DFT results

crystal  case  method  remark  result
Ga dangling bond with three N back-bonds and added SH near the Si3N4 interface on the polar faces of GaN  interface 1 (Si3N4 on Ga-polar GaN(0001)), 0.6 Å into the GaN  HISS  one site in one model; the site was built around H, so may be tight; a lower structure may be missing; the passivant also bonds to other atoms; a nearby site is lower; a lower state of another sort isn't counted; the defect moves or rebonds away from this site; its depth differs with its charge; not checked against measurements  passivation reaction energy (negative if exothermic) exchanging atoms with orthorhombic S8 and H2 molecules (Fermi level at mid-gap of GaN) -0.25 eV; energy of passivation by H2S with release of 1/2 H2 (exothermic if negative), Fermi level at mid-gap of GaN 0.25 eV
a-InGaO (In:Ga = 1:5)  Ga atom (bonded to 4 O at 1.82 to 1.87 Å) (the higher in coupling of 2 such), pristine structure from quench run 3  r2SCAN with semicore states  such values missed their lab check; a learned potential made the glass  C_Q(⁷¹Ga) 13.8 MHz
SiO2 film on the GaN(1-100) substrate  O vacancy (charge +2; 4.3 Å into the amorphous SiO2 from the interface; nearest its centre are O at 2.3 Å, O at 2.6 Å and O at 2.6 Å) in a stack  PBEsol on HSE06 geometries  atoms' shifts narrowly missed their lab check; one small model of the interface  defect-induced initial-state O 1s core-level shift for one atom 2.3 Å from the defect center 1.38 eV; initial-state O 1s core-level shift (CLS) in binding energy due to the defect for a single atom at 2.6 Å from its centre (lower in value of 2 inequivalent sites there) 1.56 eV; defect-induced O 1s core-level binding energy shift (initial-state approximation, single atom at 2.6 Å from the defect centre, higher-valued of 2 groups there) 1.88 eV; initial-state Si 2p core-level shift (CLS) in binding energy due to the defect for a single atom at 2.7 Å from its centre (lower in value of 2 inequivalent sites there) 1.67 eV; defect-induced Si 2p core-level binding energy shift (initial-state approximation, single atom at 2.7 Å from the defect centre, higher-valued of 2 groups there) 2.25 eV; defect-induced initial-state O 1s core-level shift for one atom 2.8 Å from the defect center 1.83 eV
amorphous Ga-Zn oxide (Ga:Zn = 1:5)  Ga atom (bonded to 4 O; 2.94 Å from the defect) at an O vacancy (charge +2; the missing O was bonded to 4 Zn; nearest metals Zn at 1.9 Å, Zn at 2.0 Å, Zn at 2.3 Å, Zn at 2.4 Å and Ga at 2.9 Å)  HSE06 on r2SCAN geometries  such values missed their lab check; a learned potential made the glass  C_Q(⁷¹Ga) 18.4 MHz